* trigonal ordered W0.5Mo0.5N (P3m1, No. 156), substitutional oxygen on the nitrogen site (site 4 of 4), doped with 25% oxygen: LDA lattice parameter a 2.793 angstrom, cell parameter along the c axis 11.71 angstrom, ⟨d⟩ from the doped site to its 6 NNs 2.273 angstrom, relative change in volume per atom 1.611 %
* hexagonal Cr2SbTe (P-6m2, No. 187): LDA magnetization M 1.54 μB/atom
* shandite Rh3Sn2S2 (R-3m, No. 166), substitutional iron on the rhodium site, doped with 8.33% iron: PBEsol (remark: doubtful) lattice parameter a 5.600 angstrom, cell parameter along the c axis 13.27 angstrom, ⟨d⟩ from the doped site to its 2 NNs 2.164 angstrom, relative change in volume per atom -1.128 %
* tetragonal intermetallic Rh2Cu (I4/mcm, No. 140): PBE lattice parameter a 6.026 angstrom, cell parameter along the c axis 4.587 angstrom, calculated density 10.74 g/cm3, average nearest-neighbor distance 2.453 angstrom, smallest interatomic separation 2.294 angstrom
* trigonal ordered Hf0.5Ti0.5Se2 (P-3m1, No. 164), neutral selenium vacancy (next to 3 Ti), vs. pure elements, 24 atoms/cell: r²SCAN+D3(BJ) formation energy E_f 2.91 eV
* antimony selenide, substitutional arsenic on the selenium site (site 2 of 3) in a sheet, doped with 5.56% arsenic: PBEsol z_max − z_min of the atomic positions 6.218 angstrom, ⟨d⟩ from the doped site to its 3 NNs 2.704 angstrom, relative change in area per atom -2.142 %
* MnPS3, sheet: r²SCAN (remark: not the ground state) E_vac − E_CBM 5.00 eV
* Ti5C2N3 (C2/m), Pb substituting for Ti (next to 4 C and 2 N), 1 in 15: r²SCAN average DOS within approximately ±0.4 eV of the Fermi level 0.352 states/eV per atom
* hexagonal dihafnium sulfide (10-10) (P63/mmc, No. 194), 5.9 Å slab: PBE specific surface energy 2.02 J/m^2
* orthorhombic ordered Ga0.5Al0.5As (0 1 0) (Pmc21, No. 26), 20.8 Å slab: PBE0@PBE calculated minimum vertical band gap 2.498 eV
* trigonal PbSiGe2 (P3m1, No. 156): LDA average DOS within approximately ±0.4 eV of the Fermi level 0.167 states/eV per atom
* monoclinic ordered PdSbTe0.5Se0.5 (P21, No. 4): PET-MAD-S 1.6 (machine-learned potential) polycrystalline shear wave velocity 1.927 km/s, θ_D from elastic constants 226.1 K